First-principles data

We ran r²SCAN's bands fitted to HSE06's (with spin-orbit coupling) on PbSbO2Cl in Cmcm and found that its band gap of the bands used, in HSE06 with spin-orbit coupling is 2.65 eV.
We ran r²SCAN's bands fitted to HSE06's (with spin-orbit coupling) on hexagonal Na3P in P6_3/mmc, no. 194 and found that its band gap of the bands used, in HSE06 with spin-orbit coupling is 1.08 eV.
When cubic AlAs is calculated with r²SCAN's bands fitted to HSE06's (with spin-orbit coupling), the band gap of the bands used, in HSE06 with spin-orbit coupling is 1.98 eV.
We ran r²SCAN's bands fitted to HSE06's (with spin-orbit coupling) on Sr2PBr in R-3m, no. 166 and found that its band gap of the bands used, in HSE06 with spin-orbit coupling is 2.20 eV.
We ran r²SCAN's bands fitted to HSE06's (with spin-orbit coupling) on TaBO4 in I4_1/amd, no. 141 and found that its band gap of the bands used, in HSE06 with spin-orbit coupling is 5.25 eV.
We ran r²SCAN's bands fitted to HSE06's (with spin-orbit coupling) on Tl2HfTe3 in P2_1/m, no. 11 (temperature: 600, bands: hse06, carriers: holes, doping: 19) and found that its band gap of the bands used, in HSE06 with spin-orbit coupling is 0.27 eV.
When Tl2HgSnTe4 in I-42m, no. 121 is calculated with r²SCAN's bands fitted to HSE06's (with spin-orbit coupling), the band gap of the bands used, in HSE06 with spin-orbit coupling is 0.38 eV.
When HgZn2Se3 in Imm2 (temperature: 600, bands: hse06, carriers: electrons, doping: 19) is calculated with r²SCAN's bands fitted to HSE06's (with spin-orbit coupling), the band gap of the bands used, in HSE06 with spin-orbit coupling is 1.27 eV.
We ran r²SCAN's bands fitted to HSE06's (with spin-orbit coupling) on antiperovskite Ca3BiN in Pm-3m, no. 221 (temperature: 600, bands: hse06, carriers: electrons, doping: 19) and found that its band gap of the bands used, in HSE06 with spin-orbit coupling is 0.63 eV.
When pyrite-type CdS2 is calculated with r²SCAN's bands fitted to HSE06's (with spin-orbit coupling), the band gap of the bands used, in HSE06 with spin-orbit coupling is 2.19 eV.
We ran r²SCAN's bands fitted to HSE06's (with spin-orbit coupling) on ordered CdTe0.8S0.2 in R3m, no. 160 and found that its band gap of the bands used, in HSE06 with spin-orbit coupling is 0.90 eV.
We ran r²SCAN's bands fitted to HSE06's (with spin-orbit coupling) on GeSeS in I2_12_12_1, no. 24 (temperature: 900, bands: hse06, carriers: holes, doping: 19) and found that its band gap of the bands used, in HSE06 with spin-orbit coupling is 2.67 eV.
When CaAl2Sb2O7 in R32, no. 155 is calculated with r²SCAN's bands fitted to HSE06's (with spin-orbit coupling), the band gap of the bands used, in HSE06 with spin-orbit coupling is 4.35 eV.
When Zn2GeSiN4 in P2_1, no. 4 is calculated with r²SCAN's bands fitted to HSE06's (with spin-orbit coupling), the band gap of the bands used, in HSE06 with spin-orbit coupling is 4.13 eV.
We ran r²SCAN's bands fitted to HSE06's (with spin-orbit coupling) on LaGaSe2 in Pm, no. 6 and found that its band gap of the bands used, in HSE06 with spin-orbit coupling is 0.92 eV.
When Zn2SiS4 in I-4, no. 82 (temperature: 600, bands: hse06, carriers: holes, doping: 19) is calculated with r²SCAN's bands fitted to HSE06's (with spin-orbit coupling), the band gap of the bands used, in HSE06 with spin-orbit coupling is 3.86 eV.